DFT results

Crystal, Space group, Case, Method, Remark, Result
clean Ir(111) surface, -, "W atom (bonded to O and 4 Cl, and to 2 Ir of the surface) of intact adsorbed WOCl4, surface coverage 0.98 nm⁻²", PBEsol ΔSCF on r²SCAN+rVV10 geometries, "its lab check passed, but had no case like this; partly dissociated, with a bond stretched by over 18%; its calibration, in a metal, may not carry over; at best metastable, as a reacted form is lower; less sure for a transition metal in a compound", "W 4f7/2 BE (vs. E_F, one-point calibration to experiment) 32.84 eV"
h-BN, P63/mmc, "B on N's site next to B on N's site, at the measured lattice, charge +1, spin 1/2, about Cs symmetry", DD-PBE0 on HSE06 geometries, -, integrated spin density summed over all B sites 0.66 electrons; integrated spin density summed over all N sites 0.34 electrons
cubic TeZn, -, "Sb incorporated on the Zn sublattice, charge state +1", DFT (PBEsol), "from a small supercell, whose images affect the defect strongly", nearest-neighbor Sb–Te distance (4 Te atoms) 2.94 Å; Sb–Te bond-stretching force constant (4 nearest Te neighbours) 3.8 eV/Å²
reaction Zr(CH3)2Cp2* → Zr(CH3)2(Cp)* + (Cp)* on Al-terminated D023-ZrAl3(110), -, -, rev-vdW-DF2, "the barrier may be far too high, as the path may not begin at the reactant's lowest pose; the saddle is mainly another motion than the bond's breaking", "d(Zr–C) at the transition state for the bond being cleaved 2.41 Å; magnitude of the imaginary frequency at the transition state in the rigid-slab approximation 84 cm^-1; net atomic Bader charges summed over the adsorbate in the transition state -0.78 e; ZPE correction to E_a,fwd -0.07 eV"
clean W(110) surface, -, "C atom (in CO; bonded to O, and to 3 W of the surface) of reacted COS (split into CO (on W) and S (on W)), surface coverage 0.88 nm⁻²", RPBE ΔSCF on r²SCAN+rVV10 geometries, not checked against measurements; other products may be lower, "C 1s BE shift (adsorbate-free surface WF added, ref. C bound to O and S in COS gas) -5.73 eV"
bare wurtzite ZnO(10-10), -, "C atom (bonded to 2 H, C and S) of intact adsorbed EtSH, coverage 0.75 per nm²", r²SCAN ΔSCF on r²SCAN+rVV10 geometries, "its lab check passed, but had no case like this; at best metastable, as a reacted form is lower", "C 1s BE (vs. E_vac of the adsorbate-free surface, one-point calibration to experiment) 291.25 eV"
scission of the Si-N bond of SiF3-N(SiH3)2 (a Si3N4 model cluster) by HF2⁻ in aqueous solution, -, "6 extra explicit H2O, [etchant] = 1 M, associative alternative to the lowest pathway found", LC-ωPBE-D3(BJ)/SMD//B3LYP-D4, "this method missed its lab check; rough, as a constrained structure stands in for a saddle; ωB97M-V's Si-N barriers are far below those from measured etch rates", "free energy of activation ΔG_act (25 °C, max. rise from reactants or any prior minimum) 39.0 kJ/mol"
HCOO* → CO2* + H* on Rh(100), -, -, rev-vdW-DF2, not checked against measurements, ΔE_r (each adsorbed species calculated separately) 0.01 eV